Computed values

A Ga atom (neighbours O at 1.82, 1.86, 1.87 and 1.89 Å; nearest metal In at 2.96 Å; 2.83 Å from the defect) at interstitial H (charge +1; as a hydroxyl; nearest metals In at 2.6 Å, In at 2.6 Å, Ga at 2.8 Å, Zn at 3.4 Å and In at 3.5 Å) in InGaZnO4 (amorphous, low density, 4.75 g/cm³) was studied in LAK on r2SCAN geometries (remark: such values missed their lab check; a learned potential made the glass), where its quadrupole coupling C_Q of ⁷¹Ga equals -20.4 MHz and its field-gradient asymmetry η equals 0.80. Within DFT-r2SCAN, a Ga atom (bonded to 4 O; 2.42 Å from the defect) at interstitial H (charge -1; as a hydroxyl; nearest metals Ga at 2.4 Å, Ga at 2.5 Å, In at 2.7 Å, Ga at 2.8 Å and In at 3.0 Å) in non-crystalline In-Ga oxide of metal composition In:Ga = 3:1 (remark: such values missed their lab check; a learned potential made the glass; it may ionize in a larger cell; metals trap two of the electrons, and in HSE06 such forms are almost never as stable as charge +1; includes a lasting rearrangement of the glass) is found to have a quadrupole coupling C_Q of ⁷¹Ga of 14.4 MHz and a field-gradient asymmetry η of 0.33.